We ran r2SCAN+rVV10 on an O atom (in ClMoO2; bonded to Mo, and to In of the surface; one of 2 alike) of reacted MoO2Cl2 (split into ClMoO2 (on In and O) and Cl (on In)) on bare bixbyite In2O3(111) (coverage 0.56 per nm²) (remark: other products may be lower) and found that its internuclear distance of the oxygen-molybdenum bond is 1.74 Å, its O(adsorbate)-In(surface) bond distance is 2.31 Å and its perpendicular height above the outermost heavy atom of the adsorbate-free substrate is 0.9 Å.
We ran r2SCAN+rVV10 on an O atom (bonded to Mo) of intact adsorbed MoO2Cl2 on hydroxylated (1̄11) face of monoclinic-phase HfO₂ bearing 2.3 terminal and 2.3 bridging OH groups per square nanometer (areal coverage of 0.76 per square nanometer) and found that its internuclear distance of the oxygen-molybdenum bond is 1.67 Å and its perpendicular height above the outermost heavy atom of the adsorbate-free substrate is 1.6 Å.
We ran r2SCAN+rVV10 on an O atom (bonded to Mo; accepting an H bond from O) of intact adsorbed MoO2Cl2 on amorphous InGaZnO₄ with 6.9 OH groups/nm² (areal coverage of 0.86 per square nanometer) (remark: one small patch, and a learned potential made the glass; the surface is metastable, as it has a lower form; partly dissociated, with a bond stretched by over 18%; at best metastable, as a reacted form is lower; a bond of the surface opens) and found that its internuclear distance of the oxygen-molybdenum bond is 1.71 Å, its acceptor···H separation in the H bond accepted from O–H is 1.68 Å and its perpendicular height above the outermost heavy atom of the adsorbate-free substrate is 0.0 Å.
When an O atom (in ClMoO2; bonded to Mo; accepting an H bond from O; one of 2 alike) of the adsorbed product of the step O-H* + MoO2Cl2 → O-MoO2Cl* + HCl on hydroxylated rutile SnO2(110), with 4.7 terminal OH and 4.7 bridging OH per nm² (areal coverage of 0.78 per square nanometer) is calculated with r2SCAN+rVV10 (remark: the product may have lower forms), the internuclear distance of the oxygen-molybdenum bond is 1.72 Å, the acceptor···H separation in the H bond accepted from O–H is 1.71 Å and the perpendicular height above the outermost heavy atom of the adsorbate-free substrate is 1.4 Å.
We ran r2SCAN+rVV10 on an O atom (in ClMoO2; bonded to Mo, and to Ru of the surface) of the adsorbed product of the step MoO2Cl2 → MoO2Cl* + Cl* on Ru(0001) slab with an ordered (2×2) overlayer of O adatoms in threefold hcp positions (¼ monolayer) (areal coverage of 0.99 per square nanometer) (remark: the product may have lower forms) and found that its internuclear distance of the oxygen-molybdenum bond is 1.77 Å, its O(adsorbate)-Ru(surface) bond distance is 2.13 Å and its perpendicular height above the outermost heavy atom of the adsorbate-free substrate is 0.9 Å.
We ran r2SCAN+rVV10 on an O atom (bonded to Mo, and to Si and Co of the surface; one of 2 alike) of intact adsorbed MoO2Cl2 on clean CoSi₂(111) with the surface stacking sequence Si/Co/Si (areal coverage of 0.91 per square nanometer) (remark: partly dissociated, with a bond stretched by over 18%) and found that its internuclear distance of the oxygen-molybdenum bond is 2.04 Å, its O(adsorbate)-Si(surface) bond distance is 1.67 Å, its O(adsorbate)-Co(surface) bond distance is 1.98 Å and its perpendicular height above the outermost heavy atom of the adsorbate-free substrate is 1.2 Å.
We ran r2SCAN+rVV10 on an O atom (bonded to Mo, and to Rh of the surface; one of 2 alike) of intact adsorbed MoO2Cl2 on bare Rh(111) (coverage 1.01 per nm²) (remark: at best metastable, as a reacted form is lower) and found that its internuclear distance of the oxygen-molybdenum bond is 1.77 Å, its O(adsorbate)-Rh(surface) bond distance is 2.07 Å and its perpendicular height above the outermost heavy atom of the adsorbate-free substrate is 2.2 Å.
We ran r2SCAN+rVV10 on an O atom (in ClMoO2; bonded to Mo; one of 2 alike) of the adsorbed product of the step Si-H* + MoO2Cl2 → Si-MoO2Cl* + HCl on H-terminated Si(111) (one H per top-layer Si atom) (areal coverage of 0.87 per square nanometer) (remark: the product may have lower forms) and found that its internuclear distance of the oxygen-molybdenum bond is 1.69 Å and its perpendicular height above the outermost heavy atom of the adsorbate-free substrate is 2.8 Å.
We ran r2SCAN+rVV10 on an O atom (in Cl2HMoO; bonded to Mo) of reacted MoO2Cl2 (split into Cl2HMoO (with H from the slab, on Ge) and O (on Si)) on (100)-oriented Si₀.₅Ge₀.₅ in the 2×1 dimer reconstruction with one chemisorbed H at every dimer atom (areal coverage of 0.82 per square nanometer) (remark: one random arrangement of the alloy; other products may be lower) and found that its internuclear distance of the oxygen-molybdenum bond is 1.66 Å and its perpendicular height above the outermost heavy atom of the adsorbate-free substrate is 3.2 Å.
We ran r2SCAN+rVV10 on an O atom (in ClMoO2; bonded to Mo, and to Zr of the surface; one of 2 alike) of the adsorbed product of the step O-H* + MoO2Cl2 → O-MoO2Cl* + HCl on (1̄11)-oriented monoclinic ZrO₂ after surface hydroxylation (4.5 × 10¹⁴ OH/cm² in bridging sites) (areal coverage of 0.75 per square nanometer) (remark: the product may have lower forms) and found that its internuclear distance of the oxygen-molybdenum bond is 1.75 Å, its O(adsorbate)-Zr(surface) bond distance is 2.33 Å and its perpendicular height above the outermost heavy atom of the adsorbate-free substrate is 0.7 Å.